Simulation summary

Task: estimate the r2SCAN result for Y5Si4 [#14].
Answer: logarithmic volume derivative of the magnetic moment -0.67 and bulk modulus 74.2 GPa

Task: estimate the r2SCAN result for MgMnVS4 [#44].
Answer: logarithmic volume derivative of the magnetic moment 0.33 and bulk modulus 78.5 GPa

Task: estimate the r2SCAN result for TiVN2 [#123].
Answer: logarithmic volume derivative of the magnetic moment 0.99 and bulk modulus 283 GPa

Task: estimate the r2SCAN result for La2CoC4 [#72].
Answer: logarithmic volume derivative of the magnetic moment 3.04 and bulk modulus 114 GPa